According to r²SCAN+rVV10, Cs<sub>2</sub>As<sub>6</sub>Te (space group P-1) has a density of 4.24 g/cm3, an E<sub>compound</sub> − E<sub>competing</sub> phases of 74 meV/atom and a cohesive energy per atom of 2.87 eV atom⁻¹.